We ran DFT (PBE) on a substitutional Si impurity at the As site (Si_{As}) in cubic gallium(III) arsenide (substituted fraction x = 1/16) and found that its substitution energy E_sub is 1.3 eV.
We ran MACE-MPA-0 (machine-learned potential) on a substitutional Al impurity at the C site (Al_{C}) in CSi₇ (Pmm2) (substituted fraction x = 1/4) and found that its substitution energy E_sub is -0.9 eV.
We ran DFT (r2SCAN) on Nb substituting for Sn in Cs2SnBrI5 (I4mm) (1 in 4) and found that its substitution energy E_sub is -1.0 eV.
We ran DFT (r2SCAN) on Sn substituting for Sb in In2AlAs2Sb (P3m1) (under -1.6% of biaxial strain in the (0001) plane (on the ordered crystal's own axes), 1 in 4) (remark: doubtful: it includes the strain energy of another functional's geometry) and found that its substitution energy E_sub is 0.6 eV.